Computed values

formula; symmetry; theory; result
Pt2SnS2Te3Se; Cm; r2SCAN+D3(BJ); computed E_g 0.00 eV
Cd2Pt4Y3Ca; C2; r2SCAN; average volume per atom 21.8 A^3/atom